Within r2SCAN, Nb2AlC MAX phase (space group P6_3/mmc) is found to have a vibrational contribution to the free energy at 50 K of 59 meV atom⁻¹, a vibrational contribution to the free energy at 100 K of 58 meV atom⁻¹, a vibrational contribution to the free energy at 200 K of 48 meV atom⁻¹, a vibrational contribution to the free energy at 298 K of 31 meV atom⁻¹, a vibrational contribution to the free energy at 600 K of -61 meV atom⁻¹ and a vibrational contribution to the free energy at 1000 K of -239 meV atom⁻¹.
Within r²SCAN+U, Ba3Fe3TaSi2O14 (space group P321) is found to have a vibrational contribution to the free energy at 50 K of 69 meV atom⁻¹, a vibrational contribution to the free energy at 100 K of 67 meV atom⁻¹, a vibrational contribution to the free energy at 200 K of 56 meV atom⁻¹, a vibrational contribution to the free energy at 298 K of 37 meV atom⁻¹, a vibrational contribution to the free energy at 600 K of -55 meV atom⁻¹ and a vibrational contribution to the free energy at 1000 K of -232 meV atom⁻¹.